| Formula | Case | Theory | Remark | Result |
|---|---|---|---|---|
| Fe-doped wurtzite GaN with Fe on 25% of cation sites | stress-free, one quasi-random Ga36Fe12N48 cell | DFT (r2SCAN) | not checked against measurements; the gap is narrow, which makes responses unsure; an electronic state is unsure | ε$_{11}$^S (static, ⊥ c) 11.02; ε$_∥$(0) for E ∥ c at fixed strain 12.44 |
| amorphous InGaZnO$_4$ surface bearing 6.9 OH groups per nm² | reaction O-H* + Ru(tmm)(CO)3 → O-Ru(CO)3(tmm·H)* (Ru(tmm)(CO)3 = tricarbonyl(trimethylenemethane)ruthenium), 1.16 nm² cell, gas at 10 Pa | transition-state theory on ωB97M-V//r2SCAN+rVV10 | r2SCAN+rVV10 missed its lab check on sticking probabilities; a lower path may exist; one patch of a glass that a learned potential made; the saddle may be that of another motion; the slab has a lower form | Arrhenius activation energy referenced to the adsorbed state at 250 °C 1.31 eV; log10 of the rate constant from the adsorbed state in s⁻¹ at 250 °C -0.2; log10 of the rate constant of the reverse reaction in s⁻¹ at 250 °C 0.7; lg(r$_f$ / s⁻¹) per site, reverse reaction excluded, T = 250 °C -6.5 |